Crystal  Space group  Case  Functional  Remark  Result
NbW3Mo2  P4/mmm  -  SCAN+rVV10  -  electronic DOS in a window of about ±0.4 eV centered on the Fermi energy 0.455 states/eV per atom
Cs2Ru4As3P  Amm2  -  DFT (r2SCAN)  -  electronic DOS in a window of about ±0.4 eV centered on the Fermi energy 0.562 states/eV per atom; ΔE_mix vs. I4/mmm CsRu2As2 and I4/mmm CsRu2P2 -3.793 meV/atom
In3AlP2Sb2  Pm  point defect Sn_In (site 3 of 3), 1 in 12  DFT-PBEsol  -  electronic DOS in a window of about ±0.4 eV centered on the Fermi energy 0.216 states/eV per atom
Sr2Ir4SnSb3  P-4m2  point defect V_Sb^{×} (4-fold site), 30-atom cell  hybrid DFT (HSE06)  -  electronic DOS in a window of about ±0.4 eV centered on the Fermi energy 0.461 states/eV per atom
iron tetranitride  P-1  point defect As_N (3-fold site), 1 in 28  DFT (r2SCAN)  -  electronic DOS in a window of about ±0.4 eV centered on the Fermi energy 0.202 states/eV per atom; largest on-site spin moment 0.481 μ_B
A15 Mo3Ge  -  point defect Bi_Mo, 1 in 24  DFT (r2SCAN)  -  electronic DOS in a window of about ±0.4 eV centered on the Fermi energy 0.519 states/eV per atom
mitrofanovite Pt3Te4  -  point defect Co_Pt (next to 3 Pt and 3 Te), 1 in 12  DFT (r2SCAN)  -  electronic DOS in a window of about ±0.4 eV centered on the Fermi energy 0.358 states/eV per atom
TiPtCoCu  P2_1/m  -  BLYP  doubtful: the average over energy may be far from the value at the Fermi level itself, and can even change the other way  electronic DOS in a window of about ±0.4 eV centered on the Fermi energy 0.762 states/eV per atom